Mo(110) surface covered by half a monolayer of oxygen on triply coordinated sites in a (2×1) pattern, reaction Ru(EtCp)2 → C14H17Ru* + H* (by C-H scission, on the surface's metal atoms; Ru(EtCp)2 = bis(ethylcyclopentadienyl)ruthenium), 1.12 nm² supercell by r2SCAN+rVV10 -> Bader atomic charge of the Mo atom taking part in the reaction, at the transition state 0.61 e, Bader atomic charge of the C atom taking part in the reaction, at the transition state -0.44 e, Bader atomic charge of the H atom taking part in the reaction, at the transition state -0.09 e
Ru (0001), bare, reaction MoO2Cl2 → MoOCl2* + O* at a full inhibitor layer of butanal (bound by butanal → C4H7O* + ½ H2; 3.8 per nm²), 1.57 nm² supercell by r2SCAN+rVV10 (remark: an unconfirmed saddle; the inhibitors move aside, over an unknown barrier) -> Bader atomic charge of the Mo atom taking part in the reaction, at the transition state 1.90 e, Bader atomic charge of the O atom taking part in the reaction, at the transition state -0.96 e